DFT results

Task: estimate the RPBE//r2SCAN+rVV10 result for the reaction SiMe3(NEt2) → C7H18NSi* + H* (by C-H scission; SiMe3(NEt2) = (diethylamino)trimethylsilane) on clean Mo(110) (1.12 nm² periodic slab model) (remark: r2SCAN+rVV10 missed its lab check on barriers).
Answer: activation energy from the adsorbed state 0.52 eV and ΔE‡ relative to the separated reactants 1.46 eV

Task: estimate the HSE06 on r2SCAN+rVV10 geometries result for polar orthorhombic (Pca21) HfO2 with Ti on 6.25% of the cation sites (epitaxially strained to the (001) plane of the polar phase at -1% biaxial strain, in its own lowest-energy orientation, single Hf30Ti2O64 SQS) (remark: not checked against measurements).
Answer: highest occupied electronic level measured from that of the polar Pca2_1 film, with energies lined up at the anions 0.00 eV and conduction band edge relative to that of the polar Pca21 film, with levels aligned at the anions 0.00 eV

Q: What does rev-vdW-DF2 give for surface-bound CH3I on silicon-terminated tetragonal MoSi2(112)?
A: The minimum bond length from adsorbed-species iodine to surface silicon is 2.98 Å, the length of the longest C-H bond within the adsorbed species is 1.10 Å and the intra-adsorbate C–I bond length is 2.16 Å.

Task: estimate the r2SCAN+rVV10 result for substitutional Ni on the In site (NiIn) in cubic indium phosphide (space group F-43m, No. 216).
Answer: Bader charge on Ni for defect charge state q = 0 0.47 e and Bader charge on Ni for defect charge state q = -1 0.47 e

Q: What does HSE06 on r2SCAN geometries give for an In atom (bonded to 5 O; 3.38 Å from the defect) at an O vacancy (charge +2; the missing O was bonded to 3 In and 1 Zn; nearest metals In at 2.4 Å, In at 2.4 Å, In at 2.4 Å, Zn at 2.9 Å and In at 3.2 Å) in amorphous multicomponent oxide with In, Ga and Zn cations in a mole ratio of 3:1:2 (remark: such values missed their lab check, which had only other elements; a learned potential made the glass)?
A: The C_Q(¹¹⁵In) is 165 MHz.

Task: estimate the HSE06 on r2SCAN geometries result for an O atom (bonded to 1 In and 2 Ga at 1.81 to 2.15 Å) in amorphous InGaZnO4 (defect-free, quenched sample 4) (remark: such values missed their lab check; a learned potential made the glass).
Answer: C_Q(¹⁷O) 5.46 MHz

Q: What does LAK on r2SCAN geometries give for an O atom (bonded to 3 In at 2.08 to 2.09 Å) in amorphous multicomponent oxide with In, Ga and Zn cations in a mole ratio of 2:2:1 (non-defective cell, melt-quench realization 2) (remark: such values missed their lab check; a learned potential made the glass)?
A: The C_Q(¹⁷O) is 5.24 MHz.

Task: estimate the ωB97M-V//r2SCAN+rVV10 result for the reaction HfCl4 → HfCl3* + Cl* at a full inhibitor layer of HCOOH (bound by HCOOH + OH* → CHO2* + H2O; 6.7 per nm²), less one molecule per cell, on a-HfO2 with an OH site density of 6.7 sites/nm² (1.19 nm² periodic slab model) (remark: not checked against measurements; from a constrained structure, not a true saddle; one patch of a glass that a learned potential made).
Answer: ΔE‡ relative to the separated reactants -0.82 eV, activation energy from the adsorbed state 0.56 eV and increase in TS energy caused by the inhibitor, relative to the uninhibited surface, each at its best site 1.73 eV